Computed values

crystal & symmetry & theory & E_f [eV/atom] \\
\hline
cubic palladium diselenide & - & DFT (PBE) & -0.25 \\
Al2Ni & P-3m1 & MACE-MPA-0 (machine-learned potential) & -0.31 \\
NbW2Mo2 & Fmm2 & PET-OMat-S (machine-learned potential) & -0.04 \\
GaBAl4N6 & Cm & DFT (PBE) & -1.01 \\